Simulation summary

At the PBEsol level, a (001) slab of Ta3Zn2N (space group P4132) (film 5.2 angstroms in thickness) shows a work function Φ of 3.98 eV.
At the HSE06 level, a (100) slab of FeCo4Ni8 (space group C2/m) (film 11.7 angstroms in thickness) shows a work function Φ of 4.30 eV.
According to PBEsol, a (100) slab of LaGa2Al4 (space group Cmmm) (film 8.5 angstroms in thickness) has a work function Φ of 4.02 eV.
At the PBEsol level, a (100) slab of BaPd2InAl (space group P4/nmm) (film 9.1 angstroms in thickness) shows a work function Φ of 3.41 eV.
At the PBEsol level, a slab model of the (0001) surface of MgGa2 (roughly 10 Å in thickness, outermost Ga sites occupied by Al) shows a work function Φ of 4.30 eV.
At the HSE06 level, the (10-10) surface of BaSr (space group P-3m1) (7.4 Å film) shows a work function Φ of 2.34 eV.
According to r2SCAN, a (100) slab of CaPt2GaSn (space group P4/nmm) (film 8.5 angstroms in thickness) has a work function Φ of 3.97 eV.
According to r2SCAN+rVV10, a (11-20) slab of SrCaNiZn (space group R3m) (film 8.3 angstroms in thickness) has a work function Φ of 2.98 eV.
According to r2SCAN+rVV10, a (0001) slab of Bi3Se3O (space group P63/m) (film 6.0 angstroms in thickness) has a work function Φ of 3.55 eV.
According to HSEsol, a (110) slab of RuPdGa2 (space group Fm-3m) (film 6.4 angstroms in thickness) has a work function Φ of 4.82 eV.
According to v2-sregTM, a (010) slab of Mg2Ir2Al (space group Immm) (film 8.3 angstroms in thickness) has a work function Φ of 4.00 eV.
At the OFR2 level, a (001) slab of VNiGe (space group Pnma) (film 3.5 angstroms in thickness) shows a work function Φ of 4.31 eV.
At the PBEsol level, the (0001) surface of Co3Ga2Al2 (space group R-3m) (12.8 Å film) shows a work function Φ of 4.83 eV.
At the PBEsol level, the (11-20) surface of CrWCN (space group P3m1) (4.2 Å film) shows a work function Φ of 4.50 eV.
According to r2SCAN+SOC, the (11-20) surface of NbCu2 (space group P6/mmm) (8.5 Å film) has a work function Φ of 4.78 eV.
At the rev-vdW-DF2 level, a (110) slab of IrRh (space group Pmmn) (film 11.0 angstroms in thickness) shows a work function Φ of 5.66 eV.